Formula, System, Theory, Remark, Result
an extra Nb atom in amorphous Ta50Si20N30, "relaxed from the largest voids, mean over sites", RPBE on r2SCAN geometries, "the same calculation in r2SCAN missed its lab check; a learned potential made the glass; an estimate, as the glass settled further at some sites; single hops understate the barrier to diffusion", "transition-state solution energy for the easiest hop, relative to bulk niobium 1.67 eV"
K atom dissolved interstitially in amorphous TaN, "starting positions at the largest voids, after relaxation, mean over sites", PBEsol on r2SCAN geometries, "the same calculation in r2SCAN missed its lab check; a learned potential made the glass; the glass settled further at some sites; an estimate, as the glass settled further at some sites; other atoms move most in some hops; single hops understate the barrier to diffusion", "transition-state solution energy for the easiest hop, relative to bulk potassium 4.91 eV"
Nb atom dissolved interstitially in amorphous Ni55W45, "starting positions at the largest voids, after relaxation, mean over sites", PBEsol on r2SCAN geometries, not checked against measurements; a learned potential made the glass; other atoms move most in some hops, "transition-state solution energy for the easiest hop, relative to bulk niobium 2.77 eV"
Au atom dissolved interstitially in amorphous TiN, "starting positions at the largest voids, after relaxation, mean over sites", RPBE on r2SCAN geometries, "the same calculation in r2SCAN missed its lab check; a learned potential made the glass; other atoms move most in some hops; some hops don't start from their lowest state; an estimate, as the glass settled further at some sites; the glass settled further at some sites; single hops understate the barrier to diffusion", "transition-state solution energy for the easiest hop, relative to bulk gold 3.93 eV"
Hf atom dissolved interstitially in amorphous Ru80P20, "starting positions at the largest voids, after relaxation, mean over sites", r2SCAN, not checked against measurements; a learned potential made the glass; other atoms move most in some hops, "transition-state solution energy for the easiest hop, relative to bulk hafnium 0.99 eV"
Pt atom dissolved interstitially in amorphous Ru72B28, "starting positions at the largest voids, after relaxation, mean over sites", PBEsol on r2SCAN geometries, not checked against measurements; a learned potential made the glass; other atoms move most in some hops, "transition-state solution energy for the easiest hop, relative to bulk platinum 2.74 eV"
an extra In atom in amorphous Ni55W45, "relaxed from the largest voids, mean over sites", r2SCAN, not checked against measurements; a learned potential made the glass; other atoms move most in some hops; some hops end in hardly any well, "transition-state solution energy for the easiest hop, relative to bulk indium 2.92 eV"
additional vanadium atom in the amorphous Ta50N32O18 matrix, "starting positions at the largest voids, after relaxation, mean over sites", r2SCAN, "this method missed its lab check; a learned potential made the glass; an estimate, as the glass settled further at some sites; other atoms move most in some hops; some hops don't start from their lowest state; single hops understate the barrier to diffusion", "transition-state solution energy for the easiest hop, relative to bulk vanadium 0.78 eV"